- amorphous InGaZnO4 of low density (5.24 g/cm³), metal atom (of those within 4 Å) whose 1s level changes most at interstitial H (charge +1): DFT (r2SCAN) (remark: such values missed their lab check; a learned potential made the glass; some sites aren't minima in HSE06) size of the quadrupole coupling C_Q of ⁷¹Ga (mean over 11 sites where that is Ga) 16.4 MHz, size of the quadrupole coupling C_Q of ⁷¹Ga (lowest of 11 sites where that is Ga) 7.0 MHz, size of the quadrupole coupling C_Q of ⁷¹Ga (highest of 11 sites where that is Ga) 28.4 MHz, scatter (1σ) of the size of the quadrupole coupling C_Q of ⁷¹Ga (over 11 sites where that is Ga) 6.2 MHz
- amorphous In-Ga-Zn oxide (In:Ga:Zn = 1:4:1), metal atom (of those within 4 Å) whose 1s level changes most at an O vacancy (charge +2): LAK on r2SCAN geometries (remark: such values missed their lab check; a learned potential made the glass; some sites include a lasting rearrangement of the glass) size of the quadrupole coupling C_Q of ⁷¹Ga (mean over 6 sites where that is Ga) 24.2 MHz, size of the quadrupole coupling C_Q of ⁷¹Ga (lowest of 6 sites where that is Ga) 9.0 MHz, size of the quadrupole coupling C_Q of ⁷¹Ga (highest of 6 sites where that is Ga) 51.9 MHz, scatter (1σ) of the size of the quadrupole coupling C_Q of ⁷¹Ga (over 6 sites where that is Ga) 15.1 MHz
- amorphous Ga2O3, nearest metal to an H on metal at an O vacancy holding one H (charge +1): LAK on r2SCAN geometries (remark: such values missed their lab check; a learned potential made the glass; some sites include a lasting rearrangement of the glass) size of the quadrupole coupling C_Q of ⁷¹Ga (mean over 12 sites where that is Ga) 19.7 MHz, size of the quadrupole coupling C_Q of ⁷¹Ga (lowest of 12 sites where that is Ga) 6.7 MHz, size of the quadrupole coupling C_Q of ⁷¹Ga (highest of 12 sites where that is Ga) 30.4 MHz, scatter (1σ) of the size of the quadrupole coupling C_Q of ⁷¹Ga (over 12 sites where that is Ga) 7.1 MHz, size of the quadrupole coupling C_Q of ⁷¹Ga (mean over the 5 sites where it's bonded to 3 O and 1 H) 21.1 MHz, size of the quadrupole coupling C_Q of ⁷¹Ga (mean over the 7 sites where it's bonded to 4 O and 1 H) 18.8 MHz